crystal & symmetry & system & theory & remark & defect formation enthalpy ΔH$_f$ [eV] \\
\hline
La$_2$Rh$_4$AgAs$_3$ & No. 115 & neutral Rh vacancy (site 2 of 3), 30-atom cell, chemical potentials of the pure elements & SCAN+rVV10 & doubtful: it includes the strain energy of another functional's geometry & 1.76 \\
LiCaSb & No. 62 & neutral Ca self-interstitial, 24-atom cell, chemical potentials of the pure elements & PBEsol & doubtful & 2.80 \\
Pd4Ag3Te & I4/mmm & neutral Ag vacancy (14-fold site), 32-atom cell, from the pure elements & r2SCAN+SOC & - & 1.09 \\
NaBaNb$_2$O$_6$ & No. 65 & neutral O self-interstitial, 30-atom cell, chemical potentials of the pure elements & PBEsol & - & -1.01 \\
Bi$_2$Sb$_2$STe$_5$ & - & neutral Sb-on-Te antisite (site 1 of 5) in a sheet, 20-atom cell, chemical potentials of the pure elements & r2SCAN+D3(BJ) & doubtful: it includes the strain energy of another functional's geometry & 1.17 \\
HfTaSSe3 & P3m1 & neutral S interstitial, 24-atom cell, from the pure elements & SevenNet-0 (machine-learned potential) & doubtful: it includes the strain energy of another functional's geometry & 1.03 \\
VTi$_3$C$_3$N & No. 160 & neutral C vacancy (site 1 of 3), 32-atom cell, chemical potentials of the pure elements & PBEsol & - & 1.01 \\
B$_6$P$_5$As & No. 8 & neutral P vacancy (site 4 of 5), 24-atom cell, chemical potentials of the pure elements & HSE06 & doubtful: it includes the strain energy of another functional's geometry & 4.84 \\
BaSrMg$_2$Si$_2$ & No. 99 & neutral Sr-on-Mg antisite, 24-atom cell, chemical potentials of the pure elements & optPBE-vdW & doubtful: it includes the strain energy of another functional's geometry & 0.99 \\
TiNb$_5$C$_3$ & No. 146 & neutral C vacancy, 36-atom cell, chemical potentials of the pure elements & HSE06 & doubtful: it includes the strain energy of another functional's geometry & 3.05 \\
iron vanadate-IV & - & neutral Fe vacancy, 24-atom cell, chemical potentials of the pure elements & HSE06 & not the ground state & 8.59 \\
La$_5$Ge$_2$Te & No. 69 & neutral Te vacancy, 32-atom cell, chemical potentials of the pure elements & BEEF-vdW & doubtful: it includes the strain energy of another functional's geometry & 3.89 \\
SrAuBi & No. 194 & neutral Au vacancy, 24-atom cell, chemical potentials of the pure elements & PBEsol+D3 & doubtful: it includes the strain energy of another functional's geometry & 0.82 \\
ScZr$_2$Al & No. 123 & neutral N in an interstitial position, 32-atom cell, chemical potentials of the pure elements & r2SCAN & - & -3.81 \\
Ga$_6$Al$_2$AsSb$_7$ & No. 156 & neutral Ga vacancy (site 5 of 6), 48-atom cell, chemical potentials of the pure elements & r2SCAN+D3(BJ)-ATM & doubtful: it includes the strain energy of another functional's geometry & 2.76 \\
Sc$_2$HfIr$_9$ & No. 123 & neutral O in an interstitial position, 24-atom cell, chemical potentials of the pure elements & GAM & doubtful: it includes the strain energy of another functional's geometry & 0.95 \\